SnBe2GeP2As2 [C2] was studied in WC (remark: doubtful: it includes the strain energy of another functional's geometry), where its energy of mixing ΔE_mix (reference states: BeSnPAs and BeGePAs, both in space group I212121) equals 10.09 meV per atom.